{"formula": "Rh3ZnIn2", "sg": "P4/mmm", "xc": "r²SCAN", "Rh 4d PDOS at EF (states/eV/Rh atom)": 0.35, "Zn 3d PDOS at EF (states/eV/Zn atom)": 0.010, "In 5s PDOS at EF (states/eV/In atom)": 0.012, "In 5p PDOS at EF (states/eV/In atom)": 0.097}
{"formula": "K2Mg2InCl7", "sg": "I4/mmm", "xc": "r²SCAN+rVV10", "K 3p electron count per atom (filled states)": 6.0, "barycentre of the filled part of the K 3p band referenced to the valence band edge Ev [eV]": -12.13, "In 5s electron count per atom (filled states)": 2.0, "barycentre of the filled part of the In 5s band referenced to the valence band edge Ev [eV]": -1.53, "In 5p electron count per atom (filled states)": 0.7, "Cl 3p electron count per atom (filled states)": 5.7}
{"formula": "trigonal Zr10CuSn7", "sg": "P-31m", "xc": "r²SCAN", "Zr 4d PDOS at EF (states/eV/Zr atom)": 0.84, "Cu 3d PDOS at EF (states/eV/Cu atom)": 0.14, "Sn 5s PDOS at EF (states/eV/Sn atom)": 0.008, "Sn 5p PDOS at EF (states/eV/Sn atom)": 0.12}
{"formula": "monoclinic Li5RuO5", "sg": "C2/m", "xc": "r²SCAN", "density-of-states mass of conduction electrons [m_e]": 8.9, "effective density of states at the conduction band edge at 300 K [per cm³]": 6.6e+20, "energy separation to the next conduction band of the same spin [eV]": 0.01, "hole effective mass mh* [m_e]": 5.3, "valence-band density-of-states effective mass [m_e]": 6.5, "VB effective density of states at 300 K [per cm³]": 4.2e+20}
{"formula": "monoclinic Rb2CdP2Se6", "sg": "P21/c", "expt.": "band gap 2.58 eV (monoclinic)", "xc": "HSE", "computed band gap [eV]": 2.84}
{"formula": "tetragonal Sr2Pd4In3Sb", "sg": "P-4m2", "xc": "r²SCAN", "bare plasma frequency ωpl [eV]": 4.21, "root mean square (RMS) electron velocity on the Fermi surface [×10⁵ m/s]": 6.51, "interconnect figure of merit ρλ [×10⁻¹⁶ Ω m²]": 19.0, "plasma frequency along the direction where it is lowest [eV]": 2.62, "maximum plasma energy ħω_p [eV]": 4.82, "ρ × λ (best axis) [×10⁻¹⁶ Ω m²]": 14.5}
{"formula": "rhombohedral Li4Sc3PuSe8", "sg": "R-3m", "xc": "r²SCAN", "VB effective density of states at 300 K [per cm³]": 4e+19, "energy offset ΔE to the next same-spin valence band [eV]": 0.03, "energy spacing ΔE between the α- and β-spin valence-band tops [eV]": 0.95}
{"formula": "tetragonal TiFePt2", "sg": "I4/mmm", "xc": "r²SCAN", "modulus of elasticity in shear [GPa]": 107, "elastic modulus (E) [GPa]": 277, "lateral contraction ratio ν": 0.29, "calculated density [g/cm³]": 14.2, "modulus of hydrostatic compression [GPa]": 219, "universal anisotropy index (5G_V/GR + KV/KR − 6)": 0.81}
{"formula": "monoclinic Nb4Pd3Se12", "sg": "C2/m", "xc": "HSE", "computed band gap [eV]": 0.00}
{"formula": "MgMnVF6", "sg": "P42nm", "xc": "r²SCAN+U", "size of the Mn NMR quadrupolar coupling CQ [MHz]": 19.8, "highest Mn NQR frequency [MHz]": 5.94, "V-site Vzz [×10²¹ V/m²]": 1.26, "asymmetry parameter of the electric field gradient at V": 0.86, "size of the V NMR quadrupolar coupling CQ [MHz]": 1.59, "highest V NQR frequency [MHz]": 0.313}
{"formula": "orthorhombic BaPdBi2", "sg": "Cmmm", "xc": "r²SCAN+rVV10", "mean atomic volume [Å³/atom]": 30.6}
{"formula": "monoclinic NaSn2IBr4", "sg": "C2/m", "xc": "r²SCAN+rVV10", "dNN(Na–Br) [Å]": 2.91, "dNN(Sn–Br) [Å]": 2.91, "dNN(Sn–I) [Å]": 3.35}